Simulation summary

- wurtzite-type AlN with erbium substituted on 25% of the cation sites, stress-free, one Al36Er12N48 SQS, homogeneous ferroelectric reversal along the path through the layered-hexagonal nonpolar reference: r²SCAN+rVV10 (remark: 4f levels left out) transition-state cell volume normalized per cation site 22.85 Å^3, lattice parameter ratio c/a of the transition-state structure 1.290, calculated E_g (at the transition state) 2.08 eV
- c-[CH2CH2CH2CHCH] adsorbed on Mo5Si3(110) with Si termination: rev-vdW-DF2 ΔE_ZPE,ads 0.04 eV, net charge of the adsorbed species by Bader analysis -1.16 e, Δφ on adsorption at 1.01 nm² per adsorbate -0.65 eV, harmonic ν_max of the adsorbate 2987 cm⁻¹
- bixbyite indium sesquioxide, P on the O site, M_tot = 1 μ_B at q = +2, M_tot = 0 μ_B at q = +1: r²SCAN (remark: it has rearranged away from the named sites; one charge is never the lowest (negative U)) ΔQ in the one-dimensional configuration coordinate diagram (+2/+1) 2.44 amu^½ Å, max. atomic displacement, +2/+1 0.10 Å
- otherwise adsorbate-free Si(001)-(2×1), reaction In(CH3)2* → InCH3* + CH3* (decomposition of an adsorbed fragment; the group's CH3 moves to a surface Si atom that is three or more bonds from its site, and its In atom bonds to a surface Si atom that is two bonds from its site) at the two atoms of one dimer (Si-In(CH3)2 and Si-CH3), cell cross-section 2.36 nm² parallel to the surface: r²SCAN+rVV10 (remark: the surface rearranged as it relaxed) transition-state interatomic distance of the C–Si bond made in the reaction 2.71 Å, transition-state interatomic distance of the In–Si bond made in the reaction 3.97 Å, TS bond length of the In–C bond that is cleaved 2.28 Å, lower bound on the imaginary vibrational wavenumber of the transition state 105 cm⁻¹
- single Hf atom on free-standing ML 1H-MoS2 with an in-plane S divacancy, both vacancies in the top face at adjacent sites, at the top of the penetration barrier: r²SCAN+rVV10 height above the mid-plane of the sheet 0.40 Å, q_Bader(Hf) 1.39 e, local magnetic moment on the Hf atom from Hirshfeld partitioning 0.00 Bohr magnetons, total magnetic moment 0 Bohr magnetons, shortest Hf-S distance 2.45 Å, shortest Hf-Mo distance 2.51 Å
- Mo(110) (clean surface), ordered monolayer of the amine C12H27N (R-NH2 → RNH2*, R = dodecyl), 4.77 molecules per square nanometre, with 1 in the computational cell: optB88-vdW on rev-vdW-DF2 geometries (remark: not checked against measurements) average reaction energy per adsorbate (uncoated surface and gas as reference, negative = favourable) -2.35 eV
- magnesia (MgO) (Fm-3m, #225), P on the O site, M_tot = 0 μ_B at q = +3, M_tot = 1 μ_B at q = +2: HSE06 (remark: it has rearranged away from the named sites; a lower electronic state was found; one charge is never the lowest (negative U); one vibration describes it poorly; such values missed their lab check) electron–phonon coupling strength (Huang–Rhys factor) in charge state +3, from the geometry of charge state +2 66, energy of the effective phonon mode at charge +3, 1D configuration coordinate for the +3/+2 transition 41 meV, electron–phonon coupling strength (Huang–Rhys factor) in charge state +2, from the geometry of charge state +3 85, energy of the effective phonon mode at charge +2, 1D configuration coordinate for the +3/+2 transition 31 meV
- single Mn atom adsorbed on the pristine β-Mo2N(001) surface: rev-vdW-DF2 distance to the closest Mo atom at the energetically most favorable site 2.62 Å, vertical distance above the outermost atom of the clean surface, at the minimum-energy site 1.27 Å, Bader charge at the preferred adsorption site 0.09 e, absolute Hirshfeld spin moment of the adatom at its most stable site 3.74 Bohr magnetons